compound & symmetry & case & theory & result \\
\hline
TiIrSi & Pnma & Sn substituting for Ir, 1 in 8 & GGA-PBEsol & mean density of states in a window of roughly ±0.4 eV centred on E$_F$ 0.603 states/eV per atom \\
Ti$_5$NbC$_3$ & C2/m, no. 12 & Ti-site Hf (HfTi) (site 2 of 4), 1 in every 20 substituted & r²SCAN & mean density of states in a window of roughly ±0.4 eV centred on E$_F$ 0.560 states/eV per atom \\
CrPt$_2$Al & P4/mmm, no. 123 & - & MS1 & mean density of states in a window of roughly ±0.4 eV centred on E$_F$ 0.457 states/eV per atom; DOS spin polarization near E$_F$ 36.19 %; highest spin magnetic moment among all atomic sites 3.371 μB \\
TiNb$_3$ & P4/mmm, no. 123 & Nb-site Sc (ScNb) (next to 4 Nb and 4 Ti), doped with 8.33% scandium & HSE & mean density of states in a window of roughly ±0.4 eV centred on E$_F$ 1.115 states/eV per atom \\